DFT results

## SnZn<sub>4</sub>O<sub>5</sub> (space group R3m)
DFT (PBEsol) results
formation energy: -1.35 eV per atom

## InGa4N5 (space group I-4)
r2SCAN meta-GGA results
formation energy: -0.48 eV per atom

## Cs<sub>2</sub>Ni<sub>2</sub>Ge<sub>2</sub>O<sub>7</sub> (space group P-31m)
PBE+U results
formation energy: -1.68 eV per atom

## Ca<sub>3</sub>Hf<sub>3</sub>Cd<sub>2</sub>C<sub>2</sub> (space group P-4m2)
WC results
remark: doubtful: it includes the strain energy of another functional's geometry
formation energy: -0.08 eV per atom

## Al<sub>2</sub>NP (space group P-6m2)
PBE+D3(BJ) results
formation energy: 0.04 eV per atom

## ordered Zr<sub>0.75</sub>Ti<sub>0.25</sub>O<sub>2</sub> (space group Pmm2)
DFT (PBEsol) results
formation energy: -3.39 eV per atom

## VW<sub>2</sub>CN<sub>2</sub> (space group Amm2)
PET-OMat-S (machine-learned potential) results
formation energy: -0.44 eV per atom

## Li<sub>7</sub>BiO<sub>6</sub> (space group R3)
DFT (PBE) results
remark: doubtful: it includes the strain energy of another functional's geometry
formation energy: -1.65 eV per atom